According to r²SCAN, As on Si's site at the C core of the Frank partial of vacancy type in SiC (P63mc) (4H polytype, Burgers vector 1/4[0001], line along ⟨11-20⟩, fault plane (0001), lowest core structure found, one defect per 12.3 Å of line) has a d_NN(As), bulk, q = +1 of 1.92 Å and a q_Löwdin(As), bulk, defect charge +1 of 1.20 e.
At the binary-encounter-Bethe (BEB) theory on Hartree-Fock orbitals with an ωB97M-V threshold level, gaseous BMe2(NMe2) (name: (dimethylamino)dimethylborane) (remark: this method missed its lab check) shows a peak total electron-impact ionisation cross-section of 15.4 Å².
At the HSE06 ΔSCF on r²SCAN+rVV10 geometries level, an N atom (bonded to 2 C and Si, and to Ta of the surface) of intact adsorbed SiMe3(NMe2) on amorphous Ta2O5 surface with OH at an areal density of 4.7 nm⁻² (at a coverage of 0.79/nm²) (remark: its lab check passed, but had no case like this; one small patch, and a learned potential made the glass; the surface is metastable, as it has a lower form; at best metastable, as a reacted form is lower) shows a N 1s BE (vs. E_vac of the adsorbate-free surface, one-point calibration to experiment) of 403.50 eV.
At the PBEsol level, the band of the antisymmetric Hf-O stretch of O bonded to three Hf and Mo (mixed with the Mo-O stretch of OH bonded to Hf and Mo; the 3rd highest in wavenumber of 3 such; one mode per cell) at the reacting site after the step O-MoF5* + H2O → O-MoF4(OH)* + HF (earlier: MoF6 binds at O-H and loses F as HF) on hydroxylated m-HfO2(-111) with 2.3 terminal and 2.3 bridging OH groups per nm² (lateral cell size 1.3 nm²) (remark: not checked against measurements; other bonds also changed, which the equation doesn't show; the product may have lower forms; less sure, as it couples to atoms that were held) shows an infrared intensity per cell for polarization perpendicular to the surface of 11 km/mol.
According to PBE0-D3(BJ)/SMD//B3LYP-D4, Si-N bond breaking by H2O (aqueous, Si3N4 cluster model SiF3-NHSi(NH2)3) (extra explicit H2O: 3, medium: pure water, mechanism: associative) (remark: this method missed its lab check; ωB97M-V's Si-N barriers are far below those from measured etch rates) has a maximum Gibbs energy rise from the reactants or any minimum to a later transition state at 25 °C of 45.5 kJ mol⁻¹ and a log10 of the pseudo-first-order Eyring rate constant per bond in s⁻¹ at 25 °C in pure water of 4.8.
According to r²SCAN, diffusion of the Si vacancy along the coincidence interface of tetragonal WSi2(110) with N-terminated TiN(111) (matched at 4:9 surface cells, rotated by 0.2°, TiN strained by 1.2% and 0.4%) (remark: this method missed its lab check; an idealized interface) has an E_seg relative to the same defect in bulk WSi2 (negative = bound) of -0.80 eV.
At the r²SCAN level, beryllium incorporated on the nitrogen sublattice in tetragonal N5Ta4 (I4/m) (lowest-energy inequivalent site) shows a partial charge on beryllium from Bader analysis of 1.48 e, a μ(Be) of 0 μB, a relaxation volume of -0.2 Å3 and a minimum Be-N distance of 1.69 Å.
According to HSE06 ΔSCF on r²SCAN+rVV10 geometries, a Si atom (in Cl2Si; bonded to 2 Cl, and to Cl and Si of the surface) of reacted SiCl2 (turned into Cl3Si (with Cl from the slab, on Si)) on Si(100)-(2×1) with two Cl atoms per dimer, one at each end (at a coverage of 0.85/nm²) (remark: not checked against measurements; other products may be lower) has a Si 2p3/2 binding energy shift relative to Si bonded to 2 Cl in gas-phase SiCl2 of -1.61 eV.